Computed values

reaction Al(CH3)(Cp)* → Al(CH3)* + (Cp)* on Al-terminated NiAl(100)
functional: rev-vdW-DF2
remark: this method missed its lab check; an adsorbate's ring lies on the surface, and has nearly left its metal; no saddle, as the path falls straight to the products
maximum energy along the proposed reaction path, relative to the adsorbed reactant: 0.07 eV

dissociation of adsorbed SiH4 to adsorbed SiH3 and H on Mo(110) with 2.3 preadsorbed acetylacetonate ligands per nm², 1.75 nm² cell, acac: acetylacetonate
functional: rev-vdW-DF2
remark: this method missed its lab check on clean surfaces' barriers; an adsorbed state may be short-lived; it may split as it lands; the layer has a lower arrangement that the search missed; no saddle, as the path falls straight to the products
maximum energy along the proposed reaction path, relative to the adsorbed reactant: 0.05 eV

reaction AlH3(N(CH3)3)* → AlH3* + N(CH3)3* on Al-terminated θ-CuAl2(001) precovered with 2.2 Me-amd per nm², 1.83 nm² cell, Me-amd: N,N'-dimethylacetamidinate
functional: rev-vdW-DF2
remark: this method missed its lab check on clean surfaces' barriers; the layer has a lower arrangement that the search missed; the layer rearranges into a higher form than its reference, and a lower one may exist; no saddle, and the path may rise further
maximum energy along the proposed reaction path, relative to the adsorbed reactant: 1.04 eV
barrier along the proposed path, relative to the gas-phase reactant: -0.10 eV

the reaction SiH3Cl* → SiH3* + Cl* on Si-terminated CoSi2(111) precovered with 3.4 (EtCp) per nm², 1.49 nm² cell
functional: rev-vdW-DF2
remark: this method missed its lab check on clean surfaces' barriers; the layer has a lower arrangement that the search missed; no saddle, and the path may rise further
maximum energy along the proposed reaction path, relative to the adsorbed reactant: 2.18 eV
barrier along the proposed path, relative to the gas-phase reactant: 1.84 eV